{"compound": "orthorhombic PtBa4F", "space_group": "Cmcm, #63", "method": "r2SCAN", "mean Bader charge (Ba) [e]": 0.70, "mean Bader charge (Pt) [e]": -1.87, "mean Bader charge (F) [e]": -0.92}